First-principles data

We ran AMSET without the carriers' screening of phonons (r2SCAN's bands fitted to HSE06's, with spin-orbit coupling) on tetragonal RbInTe$_{2}$ (space group I4/mcm) and found that its mobility of holes at 600 K by AMSET is 6 cm²/(V s), its peak power factor with holes at 600 K by AMSET is 7.6 μW/(cm K²), its Seebeck coefficient with 10¹⁹ holes per cm³ at 600 K by AMSET is 435 μV/K, its peak figure of merit with holes at 600 K for an assumed lattice is 0.33, its mobility of holes at 600 K by AMSET along the second-best axis is 6 cm²/(V s) and its rate at which polar phonons scatter holes in the pure crystal at 600 K is 275.9 per ps.

When Ag2MgSiTe4 (space group I-4) (temperature: 600, bands: hse06, carriers: electrons, doping: 19) is calculated with r2SCAN's bands fitted to HSE06's (with spin-orbit coupling), the band gap of the bands used, in HSE06 with spin-orbit coupling is 1.55 eV.

When CuCd2GaTe4 (space group I-4) (temperature: 300) is calculated with r2SCAN+rVV10, the lattice thermal conductivity in its best direction at 300 K by the Boltzmann equation in r2SCAN is 4.79 W/(m K), the mean lattice thermal conductivity with one isotope of each element at 300 K by the Boltzmann equation in r2SCAN is 4.69 W/(m K), the share of the heat-carrying phonons' scattering that is by four-phonon collisions at 300 K by the Boltzmann equation in r2SCAN is 21.0 %, the free path beyond which half of the heat is carried at 300 K by the Boltzmann equation in r2SCAN is 155.8 nm, the lattice thermal conductivity along a at 300 K by the Boltzmann equation in r2SCAN is 4.79 W/(m K) and the lattice thermal conductivity along b at 300 K by the Boltzmann equation in r2SCAN is 4.79 W/(m K).

We ran Boltzmann equation in r2SCAN+rVV10 on Ge4Te3Se (space group R3m) and found that its share of the lattice thermal conductivity that is tunnelling between modes at 300 K by the Boltzmann equation in r2SCAN is 6.81 %, its ratio of the best direction's lattice thermal conductivity to the worst's at 300 K by the Boltzmann equation in r2SCAN is 1.28, its lattice thermal conductivity in its worst direction at 300 K by the Boltzmann equation in r2SCAN is 1.97 W/(m K), its mean width of the phonons, as a share of their frequency, at 300 K by the Boltzmann equation in r2SCAN is 2.02 % and its mean lattice thermal conductivity in r2SCAN with dispersion forces at 300 K is 2.34 W/(m K).

We ran r²SCAN on Ba2Al (space group C2/m) (remark: the magnetic order is undecided) and found that its largest atomic moment is 0.11 μB, its magnetisation is 0.05 T and its size of the spin polarisation at Fermi level is 54 %.

When tetragonal Sn$_{4}$SbTe$_{5}$ (space group I4/mmm) is calculated with r2SCAN+rVV10, the density is 6.51 g/cm³, the energy above competing phases is 43 meV/atom, the cohesive energy is 3.12 eV/atom and the states at Fermi level is 0.23 per eV per atom.

We ran HSE on Bi4Se5S (space group C2/m) and found that its computed least direct gap is 0.76 eV.

We ran HSE on orthorhombic Li$_{2}$SiS$_{3}$ (space group Cmc2$_{1}$) and found that its lattice thermal conductivity in its best direction at 300 K by the Boltzmann equation in HSE06 is 7.43 W/(m K).

We ran AMSET without the carriers' screening of phonons (r2SCAN's bands fitted to HSE06's, with spin-orbit coupling) on orthorhombic Mg$_{3}$CdO$_{4}$ (space group Pmn2$_{1}$) and found that its share of polar phonons in the pure crystal's scattering of holes at 900 K is 75 %, its ratio of the best axis's peak power factor with holes at 900 K by AMSET to the worst axis's at that doping is 9.0, its peak power factor with holes at 900 K by AMSET along the best axis is 3.9 μW/(cm K²), its conductivity with 10¹⁹ holes per cm³ at 900 K by AMSET is 0.00 S/cm and its mobility with 10¹⁹ holes per cm³ at 900 K by AMSET is 0.0 cm²/(V s).

We ran r²SCAN on tetragonal Hf$_{5}$Si$_{4}$ (101) (space group P4$_{1}$2$_{1}$2) and found that its surface energy is 1.99 J/m².

We ran r²SCAN on rhombohedral Zr$_{2}$NiAl$_{3}$ (space group R$\bar{3}$m) and found that its formation energy is -0.64 eV per atom.

When monoclinic Sr$_{3}$GeBr$_{2}$ (space group C2/m) (temperature: 600, bands: hse06, carriers: holes, doping: 19) is calculated with derived from AMSET without the carriers' screening of phonons (r2SCAN's bands fitted to HSE06's, with spin-orbit coupling), and from the phonons' Boltzmann equation (r2SCAN), the peak figure of merit with holes at 600 K for the lattice scaled from 300 K is 0.457.

We ran Boltzmann equation in r2SCAN on pyrite-type MgSe2 (space group Pa-3) and found that its share of the lattice thermal conductivity that is tunnelling between modes at 300 K by the Boltzmann equation in r2SCAN is 2.38 %, its ratio of the best direction's lattice thermal conductivity to the worst's at 300 K by the Boltzmann equation in r2SCAN is 1.00, its lattice thermal conductivity in its worst direction at 300 K by the Boltzmann equation in r2SCAN is 6.42 W/(m K), its mean width of the phonons, as a share of their frequency, at 300 K by the Boltzmann equation in r2SCAN is 1.27 % and its mean lattice thermal conductivity at 300 K by the Boltzmann equation in r2SCAN is 6.42 W/(m K).

When V3Si (space group P42/n) is calculated with r²SCAN, the density is 5.62 g/cm³, the energy above competing phases is 126 meV/atom, the cohesive energy is 5.05 eV/atom and the states at Fermi level is 0.66 per eV per atom. When V3Si (Cr3Si type, Pm-3n) is measured, the density is 5.69 g/cm³.

We ran r²SCAN on cubic PdSbTe (space group P2$_{1}$3) and found that its phonon-limited resistivity at 300 K along the best direction in r2SCAN is 28.90 μΩ cm, its ratio of the highest to the lowest resistivity by direction in r2SCAN is 1.00, its phonon-limited resistivity at 77 K by Ziman's formula in r2SCAN is 5.61 μΩ cm, its rise of the phonon-limited resistivity with temperature at 300 K in r2SCAN is 0.348 % per K, its Drude lifetime of the electrons at 300 K in r2SCAN is 12.3 fs and its plasma energy in r2SCAN is 3.71 eV.

We ran Boltzmann equation in the hybrid HSE06 on orthorhombic Ti$_{2}$SnO$_{6}$ (space group Pbcn) (temperature: 300, grain: 20) and found that its mean lattice thermal conductivity at 300 K by the Boltzmann equation in HSE06 is 6.51 W/(m K), its lattice thermal conductivity in its worst direction at 300 K by the Boltzmann equation in HSE06 is 5.73 W/(m K), its ratio of the best direction's lattice thermal conductivity to the worst's at 300 K by the Boltzmann equation in HSE06 is 1.32, its mean width of the phonons, as a share of their frequency, at 300 K by the Boltzmann equation in HSE06 is 2.37 %, its share of the lattice thermal conductivity that is tunnelling between modes at 300 K by the Boltzmann equation in HSE06 is 13.09 % and its mean lattice thermal conductivity in HSE06 at 300 K in grains of 20 nm is 2.94 W/(m K).